Formula	Space group	experimental value	Theory	Remark	ΔE<sub>f</sub> [eV atom⁻¹]
CaCl2-type VO2	Pnnm	VO2 (distorted TiO2 type, P21/c): formation enthalpy = -718 kJ/mol	SCAN	doubtful: it includes the strain energy of another functional's geometry	-2.67
FeCo3	Cmmm	-	SCAN	-	-0.07
Mg<sub>3</sub>Zn<sub>3</sub>P<sub>4</sub>	P-43m	-	PET-OMat-S (machine-learned potential)	-	-0.28
Ta<sub>2</sub>WPtSe<sub>8</sub>	P3m1	-	DFT-PBE	doubtful: it includes the strain energy of another functional's geometry	-0.49